| Crystal | Space group | System | Method | Remark | Result |
|---|---|---|---|---|---|
| Lu2O2Te | P-3m1, #164 | (10-10) biaxial strain, ε = -0.5% | HSE06 | - | lowest zone-center optical phonon frequency (negative if imaginary) 99.78 cm⁻¹ |
| V2Pt3Zn | P4/mmm, #123 | ε_[001] = +0.75%, uniaxial | r²SCAN+SOC | - | V/N 14.1 Å³/atom |
| Sc2PS | C2/m, #12 | - | PET-MAD-S 1.6 (machine-learned potential) | - | V/N 18.3 Å³/atom |
| AuGa | P21/m | on the lattice of AuSn | HSE06 | - | density of states N(E) averaged over approximately EF ± 0.2 eV 0.314 states/eV per atom; average Fermi velocity 10.26 10⁵ m/s |
| GaNbF6 | Fm-3m, #225 | - | PBEsol | - | reciprocal of the direction-averaged inverse hole effective mass 0.901 m₀; shear modulus (VRH average) 3.73 GPa; Young's modulus E in the Hill approximation 10.50 GPa; C11 38.12 GPa; C12 8.92 GPa |
| WAs2 | P6422 | - | HISS | - | V/N 15.7 Å³/atom |
| Al3B4N7 | R3m, #160 | - | rSCAN | doubtful: it includes the strain energy of another functional's geometry | formation energy from the elements -1.14 eV atom⁻¹ |
| InAl5As3Bi3 | P3m1 | - | SevenNet-l3i5 (machine-learned potential) | - | lowest zone-center optical phonon frequency (negative if imaginary) 21.67 cm⁻¹ |
| CaCdC2N4 | R-3m, #166 | 1/1 superlattice | PET-OMAD-S (machine-learned potential) | - | V/N 13.6 Å³/atom |
| MgCdMn4Te6 | P3m1, #156 | - | optB88-vdW | not the ground state | net spin moment 1.66 μ_B/atom |
| CsRbCaI4 | I4mm, #107 | - | PBEsol | - | formation energy from the elements -1.74 eV atom⁻¹ |
| SrPtTeO6 | P312, #149 | (0001) biaxial strain, ε = -3% | MACE-MPA-0 (machine-learned potential) | - | elastic strain energy 20.34 meV per atom; mean in-plane stress (negative in compression) -7.620 GPa |
| Hf3MoRu2 | P4/mmm, #123 | - | HSE06 | - | C33 358.0 GPa; C44 85.28 GPa; Poisson's ratio from the Hill-averaged bulk and shear moduli 0.302; polycrystalline longitudinal sound velocity 4.864 km/s; S-wave velocity of the polycrystalline material 2.590 km/s; θD from elastic constants 333.5 K |
| Ag2CuAsS4 | I-42m, #121 | - | r²SCAN | - | lowest zone-center optical phonon frequency (negative if imaginary) 41.96 cm⁻¹ |
| Li2YScSe3S | Pm, #6 | - | r²SCAN | doubtful | electron effective mass m* 0.55 m₀ |
| CsRb2InI6 | R3, #146 | in the CsRb2YI6 lattice | DD-RSH-CAM | - | calculated E_gap 4.28 eV |
| Cd5S3Te2 | R3m | - | r²SCAN | without LO-TO splitting | highest-frequency Γ mode without LO–TO splitting 286 cm⁻¹ |
| A15 Mo3Ge | Pm-3n, #223 | - | SCAN | - | V/N 14.9 Å³/atom |
| VZn3Cu2 | P4/mmm, #123 | - | PBEsol | - | density of states N(E) averaged over approximately EF ± 0.2 eV 0.437 states/eV per atom; shear modulus (VRH average) 56.10 GPa; Young's modulus E in the Hill approximation 149.2 GPa; C11 235.0 GPa; C12 83.40 GPa; C13 122.8 GPa |
| SnGeSi4 | Cm, #8 | - | LDA | - | electron effective mass m* 0.25 m₀ |
| LiRhSe2 | R-3m, #166 | - | LDA | doubtful | electron effective mass m* 0.31 m₀ |
| K3Ca2F7 | I4/mmm | - | r²SCAN | - | formation energy from the elements -3.55 eV atom⁻¹ |
| MoPt2-type WPt2 | - | ε_[100] = -1.5%, uniaxial | r²SCAN | - | longest center-to-vertex distance in the W coordination polyhedron 2.797 Å; strain averaged over the two transverse directions 0.413 % |
| SrLaAu2Ga2 | P-3m1, #164 | - | MACE-MPA-0 (machine-learned potential) | - | C44 25.05 GPa; Poisson's ratio from the Hill-averaged bulk and shear moduli 0.279; polycrystalline longitudinal sound velocity 3.128 km/s; S-wave velocity of the polycrystalline material 1.731 km/s; θD from elastic constants 196.6 K |
| GaAl2P3 | P3m1 | at 1 GPa | HSE06 | - | calculated E_gap 2.24 eV |
| AlB2-type CrB2 | - | - | r²SCAN | - | lowest zone-center optical phonon frequency (negative if imaginary) 420.6 cm⁻¹ |
| Ti4IrRh | P4/mmm, #123 | - | r²SCAN+D3(BJ)-ATM+SOC | - | density of states N(E) averaged over approximately EF ± 0.2 eV 0.385 states/eV per atom |
| CdB2PbO6 | R-3, #148 | (10-10) biaxial strain, ε = +2.4% | PBEsol | - | V/N 11.6 Å³/atom |
| GeSi3O8 | C2/m, #12 | - | DD-r²SCANH | - | calculated E_gap 7.67 eV |
| ScAuO2 | R-3m | - | LDA | - | reciprocal of the direction-averaged inverse hole effective mass 0.327 m₀ |
| VWMoRu | F-43m, #216 | - | r²SCAN | - | density of states N(E) averaged over approximately EF ± 0.2 eV 0.903 states/eV per atom; average Fermi velocity 3.497 10⁵ m/s; shear modulus (VRH average) 121.2 GPa; Young's modulus E in the Hill approximation 318.1 GPa; C11 457.0 GPa; C12 194.0 GPa |
| NbPd5Zn | P4/mmm | - | SG4 | - | density of states N(E) averaged over approximately EF ± 0.2 eV 0.207 states/eV per atom |